Relaxed structures from a DFT study of an Al vacancy near the interface of pseudomorphic Al0.5Ga0.5N on GaN(0001)

They can include metastable forms and reference structures, such as a clean host or a free molecule. Learned potentials proposed many of the starting structures, and made any amorphous part.

A periodic cell (Al39Ga120N160, charge +2, net moment 1 μB), relaxed in r2SCAN:
319
Lattice="12.7344 0 0 0 11.0283 0 0 0 25.6158" pbc="T T T"
N 4.753 4.651 0.622
N 6.325 7.367 0.604
N 3.164 1.859 0.673
N 6.349 1.865 0.716
N 9.528 1.856 0.679
N 12.713 1.857 0.729
N 1.563 4.612 0.683
N 7.938 4.619 0.666
N 11.121 4.613 0.725
N 3.155 7.381 0.719
N 9.521 7.37 0.724
N 12.701 7.371 0.691
N 1.566 10.134 0.741
N 4.754 10.134 0.692
N 7.939 10.129 0.732
N 11.117 10.125 0.684
Ga 3.166 3.704 1.314
Ga 6.336 3.715 1.322
Ga 9.525 3.69 1.348
Ga 1.555 6.444 1.349
Ga 4.752 6.458 1.334
Ga 7.916 6.451 1.329
Ga 6.337 9.201 1.337
Ga 4.751 0.947 1.351
Ga 7.942 0.949 1.362
Ga 11.117 0.934 1.351
Ga 1.578 0.95 1.365
Ga 12.717 3.694 1.363
Ga 11.122 6.449 1.367
Ga 3.163 9.223 1.368
Ga 9.538 9.213 1.369
Ga 12.704 9.207 1.359
N 1.579 0.94 3.308
N 4.758 0.936 3.296
N 7.942 0.937 3.304
N 11.123 0.933 3.3
N 3.173 3.697 3.272
N 6.344 3.7 3.274
N 9.528 3.691 3.295
N 12.718 3.693 3.307
N 1.572 6.449 3.296
N 11.122 6.449 3.308
N 4.76 6.452 3.279
N 7.931 6.452 3.278
N 3.168 9.208 3.307
N 6.348 9.199 3.284
N 9.534 9.206 3.308
N 12.714 9.205 3.306
Ga 3.171 1.861 3.937
Ga 6.349 1.861 3.933
Ga 9.534 1.854 3.945
Ga 12.717 1.853 3.943
Ga 1.581 4.609 3.935
Ga 4.758 4.614 3.931
Ga 7.936 4.613 3.93
Ga 11.123 4.609 3.943
Ga 3.167 7.367 3.936
Ga 6.347 7.367 3.94
Ga 9.527 7.365 3.939
Ga 12.717 7.367 3.947
Ga 1.574 10.127 3.944
Ga 4.762 10.126 3.941
Ga 7.939 10.123 3.938
Ga 11.126 10.125 3.95
N 9.539 1.849 5.894
N 12.723 1.848 5.893
N 3.174 1.852 5.889
N 6.356 1.853 5.886
N 1.583 4.605 5.888
N 4.765 4.609 5.884
N 7.945 4.608 5.884
N 11.13 4.606 5.893
N 3.174 7.362 5.888
N 6.354 7.363 5.889
N 9.535 7.362 5.891
N 12.723 7.362 5.896
N 1.582 10.12 5.895
N 4.766 10.12 5.891
N 7.945 10.119 5.89
N 11.13 10.119 5.898
Ga 1.582 0.931 6.528
Ga 4.766 0.931 6.525
Ga 7.946 0.929 6.527
Ga 11.132 0.93 6.531
Ga 3.175 3.688 6.528
Ga 6.355 3.689 6.528
Ga 9.537 3.688 6.528
Ga 12.724 3.686 6.527
Ga 1.583 6.443 6.528
Ga 4.764 6.443 6.53
Ga 7.946 6.443 6.53
Ga 11.129 6.443 6.53
Ga 3.174 9.2 6.53
Ga 6.356 9.2 6.531
Ga 9.537 9.199 6.532
Ga 12.724 9.2 6.531
N 1.587 0.924 8.485
N 4.771 0.923 8.482
N 7.952 0.922 8.485
N 11.137 0.924 8.485
N 3.181 3.683 8.483
N 6.361 3.683 8.487
N 9.543 3.683 8.483
N 12.729 3.682 8.483
N 1.589 6.439 8.483
N 4.771 6.439 8.488
N 7.952 6.439 8.486
N 11.135 6.439 8.488
N 3.18 9.194 8.488
N 6.362 9.193 8.486
N 9.543 9.194 8.49
N 12.73 9.196 8.484
Ga 3.18 1.843 9.113
Ga 6.361 1.842 9.114
Ga 9.547 1.843 9.112
Ga 12.729 1.843 9.116
Ga 1.588 4.601 9.113
Ga 4.769 4.601 9.122
Ga 7.955 4.602 9.119
Ga 11.137 4.599 9.116
Ga 3.179 7.355 9.122
Ga 6.363 7.357 9.122
Ga 9.543 7.355 9.122
Ga 12.732 7.358 9.114
Ga 1.587 10.114 9.117
Ga 4.773 10.114 9.118
Ga 7.951 10.112 9.122
Ga 11.14 10.114 9.115
N -0.001 1.837 11.077
N 3.186 1.838 11.071
N 6.365 1.836 11.076
N 9.554 1.839 11.07
N 1.594 4.596 11.07
N 4.773 4.598 11.086
N 7.962 4.6 11.081
N 11.143 4.593 11.077
N 3.186 7.349 11.086
N 9.547 7.348 11.088
N 0.005 7.354 11.072
N 6.37 7.353 11.086
N 1.591 10.107 11.078
N 4.782 10.107 11.081
N 7.954 10.105 11.088
N 11.147 10.109 11.073
Ga 1.594 0.918 11.699
Ga 4.774 0.918 11.707
Ga 7.962 0.922 11.695
Ga 11.144 0.917 11.708
Ga 0.004 3.676 11.699
Ga 3.179 3.673 11.707
Ga 6.369 3.674 11.696
Ga 9.554 3.674 11.706
Ga 1.591 6.43 11.709
Ga 4.781 6.435 11.716
Ga 7.956 6.434 11.723
Ga 11.15 6.432 11.698
Ga 0.001 9.187 11.712
Ga 3.184 9.191 11.7
Ga 6.365 9.185 11.725
Ga 9.557 9.192 11.697
N 1.628 0.928 13.659
N 4.749 0.895 13.68
N 7.999 0.934 13.655
N 11.121 0.895 13.681
N 0.041 3.69 13.659
N 3.154 3.651 13.679
N 6.406 3.685 13.654
N 9.532 3.652 13.678
N 1.569 6.409 13.681
N 4.821 6.449 13.691
N 7.931 6.415 13.716
N 11.189 6.446 13.66
N 3.219 9.203 13.66
N 6.342 9.16 13.719
N 9.595 9.205 13.659
N 12.713 9.164 13.687
Al 9.564 1.832 14.25
Al 7.97 4.576 14.242
Ga 0.01 1.834 14.266
Al 3.186 1.831 14.252
Ga 6.374 1.829 14.26
Al 1.599 4.593 14.26
Ga 4.779 4.575 14.256
Ga 11.156 4.589 14.265
Al 0.016 7.346 14.261
Al 6.374 7.345 14.298
Ga 3.182 7.351 14.263
Ga 9.577 7.352 14.254
Ga 1.6 10.104 14.273
Al 4.769 10.109 14.254
Ga 7.979 10.112 14.253
Al 11.158 10.106 14.255
N 7.946 4.546 16.144
N 0.043 1.847 16.232
N 3.154 1.806 16.151
N 6.407 1.838 16.225
N 9.535 1.807 16.153
N 1.569 4.578 16.163
N 4.809 4.579 16.217
N 11.188 4.605 16.234
N 12.729 7.323 16.169
N 3.215 7.361 16.232
N 9.62 7.365 16.229
N 1.637 10.11 16.244
N 4.733 10.089 16.163
N 8.014 10.127 16.227
N 11.128 10.08 16.158
N 6.348 7.32 16.29
Ga 8.044 6.374 16.728
Ga 6.369 9.261 16.738
Al 1.604 0.908 16.791
Ga 4.768 0.924 16.794
Al 7.98 0.925 16.785
Ga 11.154 0.905 16.791
Ga 9.572 3.65 16.788
Al 0.021 3.669 16.792
Ga 3.173 3.651 16.798
Al 6.379 3.658 16.782
Ga 1.603 6.421 16.823
Al 4.723 6.373 16.757
Al 11.185 6.423 16.793
Ga 0.008 9.176 16.802
Al 3.19 9.171 16.813
Al 9.58 9.19 16.785
N 1.634 0.915 18.688
N 8.008 0.922 18.685
N 3.149 3.638 18.743
N 0.051 3.689 18.692
N 6.429 3.679 18.666
N 4.812 6.402 18.676
N 7.971 6.396 18.746
N 11.214 6.445 18.698
Al 6.385 7.33 18.711
N 3.239 9.167 18.732
N 9.598 9.198 18.69
N 4.752 0.891 18.758
N 11.124 0.885 18.756
N 9.539 3.645 18.755
N 1.622 6.419 18.814
N 6.346 9.174 18.758
N 12.716 9.157 18.769
Ga 0.021 1.831 19.321
Al 3.178 1.826 19.323
Ga 6.386 1.836 19.322
Al 9.565 1.82 19.31
Al 1.609 4.578 19.334
Al 7.965 4.563 19.294
Ga 11.171 4.584 19.32
Al 0.04 7.343 19.341
Ga 9.599 7.351 19.298
Ga 1.608 10.099 19.333
Al 4.77 10.108 19.318
Ga 7.989 10.107 19.305
Al 11.158 10.098 19.325
Ga 4.796 4.545 19.384
Ga 3.28 7.319 19.403
N 3.11 1.775 21.211
N 9.531 1.794 21.208
N 4.807 4.38 21.24
N 7.938 4.545 21.194
N 1.555 4.565 21.226
N 0.026 7.322 21.238
N 4.723 10.116 21.214
N 11.106 10.068 21.222
N 0.026 1.845 21.287
N 6.435 1.811 21.285
N 11.181 4.607 21.29
N 9.611 7.359 21.275
N 1.622 10.103 21.299
N 7.989 10.095 21.281
N 3.362 7.356 21.506
Ga 3.187 3.658 21.829
Al 6.348 3.656 21.837
Al 1.579 0.91 21.867
Al 7.988 0.933 21.865
Ga 11.148 0.897 21.865
Ga 4.747 0.991 21.852
Ga 9.584 3.62 21.858
Al 0.012 3.663 21.865
Ga 8.246 6.231 21.942
Ga 1.616 6.371 21.923
Al 11.216 6.42 21.864
Al 9.566 9.185 21.875
Ga 12.73 9.175 21.879
Al 3.188 9.258 21.923
Ga 6.318 9.481 21.956
N 4.658 7.036 22.131
N 4.67 6.656 23.518
N 6.388 3.721 23.734
N 4.724 0.929 23.81
N 11.091 0.91 23.819
N 1.601 0.961 23.759
N 7.986 0.954 23.753
N 0.011 3.709 23.757
N 3.107 3.671 23.798
N 9.494 3.672 23.808
N 7.881 6.435 23.777
N 11.147 6.466 23.752
N 6.317 9.225 23.819
N 9.57 9.223 23.758
N 12.678 9.182 23.831
N 3.184 9.277 23.791
N 1.509 6.423 23.853
Ga 4.733 4.609 24.259
Al 6.325 7.403 24.331
Al 3.153 1.859 24.398
Ga 6.354 1.861 24.391
Al 9.538 1.851 24.408
Ga 12.718 1.859 24.402
Al 1.559 4.598 24.413
Al 7.925 4.583 24.408
Ga 11.132 4.606 24.402
Ga 3.074 7.432 24.415
Ga 9.554 7.388 24.416
Al 12.692 7.368 24.421
Ga 7.98 10.149 24.424
Al 11.127 10.127 24.412
Ga 1.552 10.157 24.421
Al 4.727 10.16 24.438

A periodic cell (Al39Ga120N160, charge +1), relaxed in r2SCAN:
319
Lattice="12.7344 0 0 0 11.0283 0 0 0 25.6158" pbc="T T T"
N 7.931 4.614 0.647
N 6.303 7.351 0.596
N 3.16 1.848 0.669
N 12.711 1.85 0.726
N 6.345 1.858 0.709
N 9.524 1.851 0.671
N 1.559 4.601 0.689
N 4.745 4.628 0.657
N 11.116 4.608 0.72
N 3.143 7.369 0.71
N 9.509 7.364 0.701
N 12.691 7.366 0.692
N 1.563 10.126 0.736
N 4.753 10.121 0.665
N 7.93 10.118 0.703
N 11.112 10.121 0.677
Ga 4.751 0.93 1.333
Ga 7.941 0.932 1.34
Ga 11.11 0.928 1.339
Ga 3.147 3.683 1.329
Ga 6.354 3.7 1.325
Ga 9.516 3.687 1.329
Ga 1.541 6.437 1.347
Ga 7.911 6.443 1.309
Ga 4.74 6.454 1.331
Ga 6.333 9.193 1.314
Ga 9.527 9.204 1.34
Ga 1.571 0.94 1.358
Ga 12.705 3.686 1.358
Ga 11.104 6.446 1.351
Ga 3.165 9.218 1.351
Ga 12.696 9.203 1.351
N 1.575 0.933 3.304
N 4.755 0.928 3.285
N 7.939 0.929 3.29
N 11.12 0.929 3.293
N 3.167 3.688 3.28
N 6.343 3.692 3.275
N 9.523 3.687 3.284
N 12.713 3.688 3.305
N 1.566 6.443 3.294
N 4.752 6.444 3.275
N 7.926 6.446 3.266
N 11.116 6.445 3.299
N 3.166 9.202 3.296
N 6.344 9.192 3.27
N 9.53 9.201 3.291
N 12.711 9.201 3.3
Ga 3.169 1.849 3.935
Ga 9.53 1.849 3.932
Ga 12.712 1.847 3.938
Ga 6.348 1.851 3.923
Ga 1.573 4.604 3.936
Ga 4.755 4.607 3.927
Ga 7.936 4.61 3.924
Ga 11.117 4.605 3.933
Ga 3.161 7.363 3.931
Ga 6.344 7.362 3.928
Ga 9.521 7.362 3.926
Ga 12.709 7.363 3.939
Ga 1.571 10.12 3.936
Ga 4.76 10.118 3.93
Ga 7.936 10.117 3.923
Ga 11.12 10.12 3.938
N 3.173 1.848 5.887
N 6.355 1.849 5.878
N 9.537 1.847 5.886
N 12.722 1.845 5.891
N 1.581 4.602 5.887
N 4.763 4.605 5.88
N 7.944 4.605 5.878
N 11.128 4.603 5.887
N 3.172 7.36 5.883
N 6.352 7.36 5.88
N 9.534 7.36 5.881
N 12.721 7.36 5.89
N 1.58 10.117 5.889
N 4.765 10.117 5.883
N 7.944 10.116 5.879
N 11.128 10.117 5.89
Ga 1.581 0.927 6.527
Ga 4.766 0.928 6.523
Ga 7.945 0.927 6.521
Ga 11.13 0.927 6.527
Ga 3.173 3.685 6.526
Ga 6.355 3.685 6.522
Ga 9.537 3.685 6.523
Ga 12.722 3.684 6.526
Ga 1.58 6.441 6.526
Ga 4.763 6.441 6.525
Ga 7.945 6.441 6.523
Ga 11.127 6.441 6.525
Ga 3.173 9.198 6.525
Ga 6.356 9.198 6.523
Ga 9.536 9.197 6.524
Ga 12.722 9.198 6.527
N 1.589 0.924 8.484
N 4.772 0.924 8.478
N 7.954 0.924 8.479
N 11.139 0.925 8.481
N 3.181 3.682 8.48
N 6.362 3.682 8.479
N 9.546 3.683 8.478
N 12.731 3.682 8.483
N 1.589 6.439 8.48
N 4.771 6.439 8.481
N 7.954 6.439 8.478
N 11.138 6.439 8.482
N 3.18 9.195 8.482
N 6.363 9.195 8.478
N 9.546 9.196 8.481
N 12.731 9.196 8.481
Ga 3.183 1.844 9.117
Ga 6.362 1.843 9.117
Ga 9.548 1.844 9.113
Ga 12.731 1.843 9.119
Ga 1.591 4.601 9.118
Ga 4.771 4.6 9.12
Ga 7.956 4.601 9.115
Ga 11.138 4.6 9.118
Ga 3.18 7.357 9.12
Ga 6.365 7.358 9.117
Ga 9.546 7.357 9.118
Ga 12.733 7.358 9.117
Ga 1.589 10.114 9.12
Ga 4.774 10.115 9.116
Ga 7.954 10.114 9.117
Ga 11.141 10.115 9.116
N 0.004 1.84 11.079
N 3.191 1.843 11.074
N 6.368 1.84 11.077
N 9.558 1.843 11.069
N 1.6 4.6 11.074
N 4.777 4.598 11.079
N 7.965 4.6 11.072
N 11.146 4.597 11.077
N 0.01 7.356 11.073
N 3.188 7.354 11.079
N 6.374 7.357 11.073
N 9.554 7.354 11.078
N 1.597 10.11 11.08
N 4.782 10.113 11.073
N 7.961 10.111 11.077
N 11.152 10.113 11.072
Ga 1.599 0.921 11.708
Ga 4.779 0.919 11.717
Ga 7.966 0.924 11.702
Ga 11.147 0.921 11.713
Ga 0.009 3.68 11.706
Ga 3.188 3.678 11.719
Ga 6.373 3.68 11.705
Ga 9.555 3.679 11.712
Ga 1.598 6.435 11.719
Ga 4.783 6.437 11.708
Ga 7.963 6.436 11.715
Ga 11.152 6.437 11.705
Ga 0.006 9.191 11.718
Ga 3.192 9.192 11.71
Ga 6.37 9.192 11.718
Ga 9.559 9.195 11.703
N 1.638 0.935 13.665
N 4.756 0.898 13.687
N 8.004 0.94 13.658
N 11.126 0.903 13.682
N 0.048 3.697 13.663
N 3.166 3.659 13.69
N 6.41 3.696 13.661
N 9.534 3.661 13.68
N 1.581 6.417 13.691
N 7.943 6.418 13.686
N 4.822 6.453 13.666
N 11.194 6.454 13.663
N 3.231 9.205 13.669
N 6.349 9.173 13.69
N 9.598 9.211 13.659
N 12.721 9.172 13.689
Ga 0.017 1.84 14.275
Al 3.198 1.838 14.266
Ga 6.38 1.839 14.273
Al 9.566 1.841 14.258
Al 1.608 4.599 14.271
Ga 4.79 4.598 14.283
Al 7.974 4.596 14.259
Ga 11.159 4.597 14.274
Al 0.023 7.352 14.27
Ga 3.205 7.351 14.289
Al 6.382 7.352 14.267
Ga 9.572 7.355 14.27
Ga 1.612 10.107 14.284
Al 4.788 10.108 14.272
Ga 7.976 10.113 14.27
Al 11.162 10.112 14.261
N 3.17 1.815 16.164
N 9.538 1.821 16.156
N 0.052 1.855 16.238
N 6.413 1.853 16.233
N 1.579 4.584 16.172
N 4.824 4.616 16.248
N 7.946 4.577 16.157
N 11.193 4.612 16.236
N 0.004 7.329 16.174
N 6.358 7.332 16.173
N 9.611 7.371 16.234
N 4.759 10.083 16.178
N 8.011 10.127 16.234
N 11.137 10.091 16.159
N 3.249 7.36 16.262
N 1.652 10.116 16.252
Al 1.617 0.917 16.8
Ga 4.787 0.914 16.807
Al 7.983 0.926 16.791
Ga 11.154 0.917 16.798
Al 0.025 3.679 16.8
Ga 3.193 3.667 16.81
Al 6.391 3.676 16.797
Ga 9.563 3.673 16.798
Ga 1.621 6.429 16.828
Al 4.815 6.429 16.824
Ga 7.985 6.427 16.784
Al 11.178 6.434 16.797
Ga 0.015 9.184 16.807
Al 3.213 9.177 16.825
Ga 6.386 9.189 16.794
Al 9.582 9.196 16.79
N 1.645 0.923 18.697
N 8.018 0.945 18.684
N 0.056 3.698 18.697
N 6.43 3.693 18.682
N 11.223 6.454 18.694
N 3.251 9.17 18.745
N 9.619 9.216 18.683
N 4.765 0.888 18.773
N 11.129 0.904 18.761
N 3.161 3.647 18.76
N 9.539 3.666 18.761
N 1.627 6.421 18.822
N 7.976 6.421 18.758
N 4.885 6.452 18.757
N 6.373 9.175 18.774
N 12.728 9.166 18.772
Ga 0.026 1.839 19.325
Al 3.196 1.824 19.334
Ga 6.397 1.846 19.328
Al 9.565 1.845 19.325
Al 1.612 4.58 19.34
Al 7.97 4.594 19.321
Ga 11.17 4.599 19.328
Al 0.035 7.349 19.342
Al 6.442 7.365 19.297
Ga 9.611 7.369 19.321
Ga 1.622 10.101 19.335
Al 4.801 10.099 19.342
Ga 8.012 10.131 19.321
Al 11.166 10.113 19.326
Ga 4.807 4.571 19.38
Ga 3.284 7.317 19.392
N 3.142 1.756 21.224
N 9.521 1.843 21.219
N 1.552 4.56 21.237
N 7.904 4.634 21.211
N 12.729 7.326 21.24
N 4.788 10.032 21.235
N 11.134 10.1 21.221
N 0.038 1.849 21.29
N 6.428 1.839 21.289
N 4.785 4.415 21.255
N 11.177 4.618 21.292
N 9.62 7.391 21.276
N 1.644 10.091 21.303
N 8.036 10.146 21.278
N 3.329 7.284 21.532
Ga 4.797 0.909 21.846
Ga 3.18 3.636 21.833
Al 6.361 3.688 21.83
Ga 9.527 3.706 21.849
Ga 7.89 6.545 21.771
Ga 6.45 9.089 21.79
Al 9.584 9.206 21.848
Al 1.59 0.904 21.861
Al 7.98 0.928 21.854
Ga 11.133 0.927 21.857
Al 12.727 3.665 21.864
Ga 1.53 6.362 21.934
Al 11.145 6.434 21.86
Ga 12.73 9.182 21.875
Al 3.217 9.254 21.923
N 4.516 6.766 22.111
N 4.575 6.659 23.449
N 6.383 3.719 23.737
N 9.571 9.223 23.744
N 4.728 0.913 23.809
N 11.087 0.911 23.817
N 1.597 0.953 23.756
N 7.983 0.953 23.751
N 0.005 3.701 23.759
N 3.104 3.661 23.809
N 9.488 3.674 23.808
N 7.867 6.436 23.756
N 11.134 6.461 23.754
N 6.315 9.181 23.768
N 12.675 9.179 23.831
N 3.178 9.265 23.79
N 1.471 6.407 23.862
Ga 4.742 4.479 24.348
Al 6.359 7.394 24.32
Al 3.154 1.826 24.39
Ga 6.364 1.839 24.378
Al 9.53 1.854 24.391
Ga 12.709 1.851 24.394
Al 1.543 4.587 24.419
Al 7.934 4.619 24.364
Ga 11.117 4.606 24.388
Ga 3.019 7.431 24.41
Ga 9.516 7.371 24.365
Al 12.658 7.365 24.42
Ga 1.546 10.149 24.413
Al 4.763 10.128 24.389
Ga 7.954 10.124 24.368
Al 11.114 10.124 24.398

A periodic cell (Al39Ga120N160, charge -3), relaxed in r2SCAN:
319
Lattice="12.7344 0 0 0 11.0283 0 0 0 25.6158" pbc="T T T"
N -0.001 1.845 0.739
N 3.178 1.831 0.689
N 6.376 1.833 0.737
N 9.556 1.843 0.694
N 1.589 4.595 0.691
N 4.779 4.555 0.745
N 7.962 4.595 0.695
N 11.146 4.598 0.74
N 3.15 7.378 0.745
N 6.415 7.382 0.717
N 9.565 7.356 0.738
N 12.727 7.354 0.69
N 1.586 10.119 0.737
N 4.775 10.113 0.692
N 7.973 10.12 0.737
N 11.143 10.112 0.689
Ga 4.782 6.439 1.204
Ga 1.597 0.924 1.339
Ga 4.771 0.917 1.323
Ga 7.968 0.925 1.34
Ga 11.14 0.918 1.33
Ga 0.01 3.685 1.342
Ga 3.185 3.673 1.321
Ga 6.368 3.678 1.336
Ga 9.545 3.679 1.33
Ga 1.591 6.438 1.322
Ga 7.962 6.436 1.332
Ga 11.152 6.44 1.341
Ga 3.186 9.194 1.335
Ga 6.37 9.196 1.329
Ga 9.557 9.194 1.339
Ga 12.732 9.188 1.325
N 1.593 0.923 3.309
N 4.774 0.923 3.3
N 7.965 0.923 3.31
N 11.142 0.919 3.302
N 0.001 3.678 3.31
N 3.176 3.674 3.303
N 6.377 3.676 3.312
N 9.553 3.676 3.304
N 1.585 6.431 3.303
N 4.779 6.437 3.259
N 7.966 6.431 3.308
N 11.146 6.436 3.311
N 3.186 9.201 3.311
N 6.368 9.2 3.307
N 9.555 9.193 3.309
N 12.733 9.191 3.301
Ga 0.001 1.84 3.922
Ga 3.186 1.843 3.924
Ga 6.367 1.841 3.92
Ga 9.553 1.841 3.927
Ga 1.594 4.598 3.924
Ga 4.776 4.61 3.89
Ga 7.961 4.597 3.926
Ga 11.143 4.598 3.923
Ga 3.196 7.348 3.89
Ga 6.358 7.349 3.896
Ga 0.005 7.354 3.926
Ga 9.551 7.353 3.924
Ga 1.593 10.11 3.92
Ga 4.777 10.115 3.923
Ga 7.96 10.111 3.923
Ga 11.145 10.11 3.926
N 0 1.84 5.89
N 3.184 1.839 5.891
N 6.368 1.839 5.89
N 9.553 1.84 5.893
N 1.591 4.597 5.892
N 4.776 4.598 5.874
N 7.962 4.596 5.893
N 11.143 4.597 5.891
N 0 7.355 5.893
N 3.185 7.353 5.874
N 6.367 7.354 5.878
N 9.553 7.355 5.892
N 1.59 10.112 5.889
N 4.776 10.113 5.891
N 7.962 10.112 5.891
N 11.144 10.112 5.892
Ga 1.593 0.921 6.515
Ga 4.776 0.921 6.515
Ga 7.959 0.921 6.516
Ga 11.144 0.921 6.517
Ga 0.001 3.678 6.516
Ga 3.188 3.681 6.507
Ga 6.364 3.68 6.507
Ga 9.551 3.679 6.517
Ga 1.597 6.437 6.508
Ga 4.775 6.435 6.502
Ga 7.956 6.437 6.509
Ga 11.143 6.435 6.517
Ga 0.001 9.193 6.517
Ga 3.184 9.188 6.507
Ga 6.367 9.189 6.508
Ga 9.551 9.192 6.517
N 1.591 0.92 8.478
N 4.775 0.921 8.475
N 7.959 0.921 8.478
N 11.143 0.92 8.477
N -0.001 3.677 8.479
N 3.184 3.678 8.47
N 6.366 3.678 8.473
N 9.551 3.677 8.477
N 1.592 6.435 8.471
N 4.775 6.435 8.47
N 7.959 6.435 8.472
N 11.142 6.434 8.479
N 0 9.192 8.476
N 3.183 9.191 8.473
N 6.367 9.191 8.471
N 9.551 9.192 8.479
Ga -0.001 1.839 9.112
Ga 3.185 1.841 9.106
Ga 6.365 1.84 9.109
Ga 9.552 1.84 9.11
Ga 1.594 4.598 9.105
Ga 4.774 4.597 9.106
Ga 7.958 4.598 9.105
Ga 11.141 4.596 9.112
Ga 0.002 7.354 9.107
Ga 3.183 7.353 9.106
Ga 6.367 7.354 9.104
Ga 9.549 7.353 9.11
Ga 1.592 10.11 9.11
Ga 4.776 10.11 9.104
Ga 7.956 10.11 9.11
Ga 11.144 10.111 9.111
N 3.184 1.841 11.059
N 6.364 1.838 11.064
N 9.553 1.84 11.062
N 12.73 1.837 11.068
N 1.593 4.598 11.059
N 4.772 4.595 11.062
N 7.96 4.597 11.059
N 11.139 4.595 11.067
N 0.001 7.355 11.06
N 3.18 7.352 11.062
N 6.368 7.355 11.057
N 9.548 7.352 11.066
N 1.588 10.109 11.066
N 4.777 10.111 11.058
N 7.956 10.109 11.066
N 11.144 10.112 11.063
Ga 1.593 0.921 11.702
Ga 4.772 0.919 11.71
Ga 7.959 0.921 11.703
Ga 11.14 0.918 11.716
Ga 0.001 3.678 11.702
Ga 3.181 3.676 11.711
Ga 6.366 3.678 11.7
Ga 9.548 3.676 11.712
Ga 1.59 6.434 11.712
Ga 4.776 6.435 11.699
Ga 7.955 6.434 11.711
Ga 11.143 6.435 11.702
Ga 3.184 9.191 11.7
Ga 6.364 9.19 11.711
Ga 9.551 9.192 11.703
Ga 12.732 9.19 11.714
N 1.622 0.939 13.646
N 7.99 0.939 13.646
N 0.029 3.695 13.646
N 6.397 3.695 13.642
N 4.806 6.453 13.64
N 11.173 6.452 13.646
N 3.213 9.21 13.643
N 9.582 9.21 13.647
N 4.743 0.903 13.665
N 11.11 0.901 13.675
N 3.151 3.659 13.666
N 9.519 3.658 13.669
N 1.559 6.417 13.667
N 7.926 6.416 13.667
N 6.335 9.174 13.667
N 12.701 9.173 13.671
Ga 0.001 1.84 14.284
Al 3.183 1.84 14.267
Ga 6.367 1.84 14.282
Al 9.549 1.839 14.27
Al 1.591 4.596 14.265
Ga 4.776 4.599 14.283
Al 7.957 4.595 14.262
Ga 11.143 4.597 14.283
Al -0.001 7.353 14.268
Ga 3.186 7.354 14.283
Al 6.364 7.353 14.267
Ga 9.551 7.354 14.282
Ga 1.593 10.111 14.283
Al 4.773 10.112 14.263
Ga 7.959 10.111 14.283
Al 11.141 10.108 14.272
N 3.149 1.818 16.147
N 1.554 4.575 16.141
N 7.926 4.573 16.139
N 6.331 7.334 16.145
N 12.698 7.335 16.149
N 4.739 10.096 16.14
N 9.517 1.819 16.154
N 0.028 1.855 16.229
N 6.396 1.854 16.223
N 4.803 4.614 16.22
N 11.17 4.613 16.227
N 3.212 7.371 16.221
N 9.58 7.371 16.223
N 1.618 10.128 16.224
N 7.99 10.128 16.224
N 11.107 10.089 16.157
Al 1.599 0.922 16.815
Ga 4.764 0.916 16.825
Al 7.96 0.921 16.817
Ga 11.132 0.913 16.822
Al 0.006 3.682 16.812
Ga 3.173 3.675 16.824
Al 6.37 3.682 16.813
Ga 9.536 3.674 16.82
Ga 1.585 6.427 16.824
Al 4.778 6.437 16.83
Ga 7.946 6.426 16.816
Al 11.146 6.439 16.815
Al 3.191 9.194 16.814
Ga 6.352 9.187 16.817
Al 9.551 9.191 16.819
Ga 12.728 9.182 16.825
N 1.623 0.941 18.693
N 7.996 0.938 18.695
N 0.026 3.693 18.693
N 3.134 3.658 18.746
N 6.417 3.697 18.676
N 1.549 6.403 18.746
N 7.933 6.402 18.74
N 4.81 6.456 18.695
N 11.173 6.453 18.693
N 3.223 9.229 18.678
N 6.326 9.19 18.741
N 9.581 9.206 18.7
N 4.743 0.914 18.767
N 11.109 0.895 18.768
N 9.522 3.654 18.765
N 12.703 9.169 18.769
Al 9.541 1.833 19.349
Al 1.59 4.596 19.346
Al 7.944 4.594 19.347
Ga 0.011 1.843 19.35
Al 3.177 1.85 19.36
Ga 6.375 1.862 19.365
Ga 4.784 4.619 19.421
Ga 11.149 4.604 19.35
Al 0.003 7.34 19.359
Ga 9.54 7.346 19.371
Ga 3.208 7.354 19.422
Al 6.357 7.351 19.387
Ga 1.615 10.107 19.366
Al 4.767 10.109 19.351
Ga 7.951 10.105 19.371
Al 11.134 10.097 19.352
N 3.117 1.785 21.237
N 9.528 1.827 21.236
N 4.811 4.352 21.248
N 1.542 4.569 21.229
N 7.932 4.567 21.232
N 12.659 7.322 21.235
N 2.991 7.509 21.248
N 6.546 7.462 21.162
N 4.737 10.104 21.233
N 11.107 10.089 21.238
N 6.435 1.817 21.312
N 0.017 1.868 21.306
N 11.172 4.611 21.306
N 9.613 7.361 21.315
N 1.587 10.171 21.312
N 8.021 10.157 21.313
Al 1.582 0.932 21.879
Ga 4.766 0.924 21.858
Al 7.982 0.915 21.879
Ga 11.134 0.911 21.869
Al 0.008 3.69 21.872
Ga 3.198 3.685 21.858
Al 6.356 3.671 21.866
Ga 9.534 3.681 21.87
Ga 1.61 6.443 21.858
Ga 7.905 6.442 21.869
Al 11.144 6.435 21.877
Ga 0.001 9.168 21.859
Al 3.174 9.19 21.864
Ga 6.348 9.152 21.866
Al 9.548 9.179 21.866
N 1.617 0.946 23.781
N 4.741 0.906 23.835
N 8.007 0.943 23.781
N 11.109 0.899 23.837
N 3.135 3.648 23.835
N 0.032 3.698 23.775
N 6.418 3.685 23.775
N 9.521 3.657 23.84
N 1.543 6.409 23.835
N 7.937 6.41 23.846
N 11.179 6.451 23.78
N 3.213 9.234 23.774
N 6.338 9.188 23.845
N 9.59 9.209 23.773
N 12.698 9.169 23.834
N 4.817 6.46 24.072
Ga 4.779 4.63 24.326
Ga 3.214 7.342 24.326
Ga 0.005 1.846 24.39
Al 3.182 1.845 24.39
Ga 6.372 1.847 24.381
Al 9.55 1.84 24.401
Al 1.599 4.601 24.389
Al 7.948 4.599 24.395
Ga 11.148 4.601 24.39
Al 0.005 7.346 24.392
Al 6.351 7.347 24.384
Ga 9.55 7.349 24.383
Ga 1.6 10.111 24.383
Al 4.773 10.107 24.389
Ga 7.96 10.111 24.382
Al 11.141 10.103 24.393
